Calculated properties

compound  system  functional  remark  result
water-induced Si–Si bond scission in the Si(SiH3)F2-SiH3 cluster model of silicon in aqueous solution  associative mechanism in pure water, 4 extra explicit H2O, alternative to the lowest-energy path found  r²SCAN-D4/SMD//B3LYP-D4  this method missed its lab check  activation free energy at 25 °C (largest rise from the reactants or any earlier minimum) 73.6 kJ mol⁻¹
neutral aqueous hydrolysis of SiH(GeH3)2–OH (a cluster mimicking SiGe) at the Si–O bond  associative mechanism, in pure water, 3 extra water molecules treated explicitly  ωB97M-V/SMD//B3LYP-D4  this method missed its lab check  activation free energy at 25 °C (largest rise from the reactants or any earlier minimum) 90.1 kJ mol⁻¹; log10(k_Eyring/s⁻¹) per bond at 25 °C in pure water -3.0
H3PO4-promoted aqueous-phase hydrolysis of the Si-O linkage in the SiF3-OSi(OSiH3)3 cluster representing SiO2  with 3 extra explicit water molecules and 1 M etchant, via an associative route  r²SCAN-D4/SMD//B3LYP-D4  this method missed its lab check  activation free energy at 25 °C (largest rise from the reactants or any earlier minimum) 33.6 kJ mol⁻¹; per-bond log10 TST rate (rate in s⁻¹) for 1 M etchant at T = 25 °C 6.9
the aqueous oxidation of the Si-Si bond of SiF3-SiH2F (a cluster model of silicon) by H2O2  3 further explicit waters, etchant at 1 mol/L, an alternative to the lowest path found, multistep oxidation  r²SCAN-D4/SMD//B3LYP-D4  this method missed its lab check  activation free energy at 25 °C (largest rise from the reactants or any earlier minimum) 16.7 kJ mol⁻¹
the aqueous cleavage of the Sn-O bond of Sn(OH)3-OIn(OH)2(H2O) (a cluster model of an oxide of In, Ga, Zn or Sn, such as IGZO or ITO) by OH⁻  3 further explicit waters, etchant at 1 mol/L, hydrolysis  ωB97M-V/SMD//B3LYP-D4  this method missed its lab check; the metal has fewer neighbors than in many solids, so may react far more easily than its film; the metal may hold too few waters; ωB97M-V's barriers on metals are below measured ones; forms with a further bridge, which can be much lower, were left out  activation free energy at 25 °C (largest rise from the reactants or any earlier minimum) 50.7 kJ mol⁻¹; per-bond log10 TST rate (rate in s⁻¹) for 1 M etchant at T = 25 °C 3.9
H3PO4-mediated Si–N bond cleavage in the SiF3-NHSiF3 cluster model of SiN_x in water  with 3 extra explicit water molecules and 1 M etchant, via an associative route  ωB97M-V/SMD//B3LYP-D4  this method missed its lab check; ωB97M-V's Si-N barriers are far below those from measured etch rates  activation free energy at 25 °C (largest rise from the reactants or any earlier minimum) 43.5 kJ mol⁻¹; per-bond log10 TST rate (rate in s⁻¹) for 1 M etchant at T = 25 °C 5.2
Ge–N bond cleavage in GeF3-NH2 (a cluster model of the oxidized germanium nitride surface) by F⁻ in aqueous solution  with 3 extra explicit water molecules and 1 M etchant, via an associative route  r²SCAN-D4/SMD//B3LYP-D4  this method missed its lab check  activation free energy at 25 °C (largest rise from the reactants or any earlier minimum) 74.4 kJ mol⁻¹; per-bond log10 TST rate (rate in s⁻¹) for 1 M etchant at T = 25 °C -0.2
HF2⁻ attack on a Si(OH)3-Ge(SiH3)3 cluster representing SiGe with Si–Ge bond rupture in aqueous medium  with 3 extra explicit water molecules and 1 M etchant, via an associative route  ωB97M-V/SMD//B3LYP-D4  this method missed its lab check; ωB97M-V's barriers for Ge and SiGe are far above those from measured etch rates  activation free energy at 25 °C (largest rise from the reactants or any earlier minimum) 47.6 kJ mol⁻¹; per-bond log10 TST rate (rate in s⁻¹) for 1 M etchant at T = 25 °C 4.5; common logarithm of the per-bond second-order rate constant k_2 in L mol⁻¹ s⁻¹ (Eyring theory, 25 °C, infinite dilution) 4.5